[DFT-PBEsol] ordered Si0.5Ge0.25Sn0.25 in No. 156, Sn-site Sb (site 2 of 2), 1 in 8 (remark: doubtful: it includes the strain energy of another functional's geometry): energy of substitution = 0.5 eV